DFT results

- conversion of adsorbed TiNI₃ and adsorbed hydrogen into adsorbed TiNI₂ and adsorbed HI on N/Ti-terminated TiN(100): rev-vdW-DF2 Ti-I distance in the transition state (breaking bond) 3.23 Å, I-H distance in the transition state (forming bond) 1.79 Å, magnitude of the transition state's imaginary frequency (rigid slab) 265 cm-1, net Bader charge on the adsorbate in the transition state -0.89 e, zero-point correction to the forward barrier -0.07 eV